## freestanding (100)-oriented film of GeO₂ in the α-PbO₂ structure (Pbcn, 2 cation layers thick), indices based on a 4.3 × 5.3 × 4.8 Å unit cell, bare surfaces
HSE06 on r²SCAN+rVV10 geometries results
remark: not checked against measurements; the film left that phase as it relaxed, and what it became depends on the search
surface excess energy per unit area relative to the parent crystal, averaged over both sides: 1.400 J/m^2
energy above the bulk P42/mnm rutile phase: 1225.1 meV per cation
magnitude of the vacuum potential step across the slab: 0.00 eV

## t-ZrO₂ (001) slab in vacuum (P42/nmc, 6 cation layers), (a, b, c) = (3.6, 3.6, 5.2) Å for indexing, 2:1 F-for-O exchange on both faces, 1 O replaced per face per 26 Å² cell
PBEsol on r²SCAN+rVV10 geometries results
remark: not checked against measurements; the film left that phase as it relaxed, and what it became depends on the search
area-normalized excess energy ΔE/2A (average of both faces, relative to the crystal and free HF and H₂O at 0 K): -0.258 J/m^2
E_form referenced to monoclinic P21/c bulk and free molecular HF and H₂O at 0 K: 9.3 meV per cation

## isolated slab with 8 metal-atom layers built from bulk ferroelectric Pca21 Hf₀.₅Zr₀.₅O₂ in the (011) orientation, polarization along c, alternating Hf/Zr cation planes, biaxially strained by -1.5%, bare surfaces
r²SCAN+rVV10 results
remark: not checked against measurements; includes the effect of the field from its faces' net charge; it may have no barrier to the lower form; only metastable
slab excess energy over the equally strained bulk, divided by the combined area of both faces: 2.101 J/m^2
E − E_bulk(monoclinic P21/c, unstrained): 653.4 meV per cation
relative energy (vs. this slab's lowest-energy structure found): 131 meV per cation

## free-standing (0001) film of 4 cation layers cut from hexagonal (P-3m1) La₂O₃, planes indexed in a 3.9 × 3.9 × 6.1 Å lattice, (2×2) surface mesh, loading of 3 HCl/53 Å² on each face
LDA on r²SCAN+rVV10 geometries results
remark: not checked against measurements; the film left that phase as it relaxed, and what it became depends on the search; the phase may yet survive in DFT
surface excess energy per unit area relative to the parent crystal and gaseous HCl at 0 K, averaged over both sides: -1.253 J/m^2
energy referenced to the hexagonal bulk (P-3m1) and free HCl at 0 K: -522.4 meV per cation
total-energy change on adsorption per HCl added to the pristine slab (negative if stabilizing): -2.467 eV

## free-standing rs-GaN(110) (bulk space group Fm-3m, thickness of 10 cation layers), 2×2 lateral supercell (A = 50 Å²), top and bottom surfaces each carrying 3 H₂O
PBEsol on r²SCAN+rVV10 geometries results
remark: not checked against measurements; the film's outer layers changed phase
surface excess energy per unit area relative to the parent crystal and gaseous H₂O at 0 K, averaged over both sides: -1.367 J/m^2
formation energy from bulk wurtzite (P63mc) and free H₂O molecules at 0 K: 658.6 meV per cation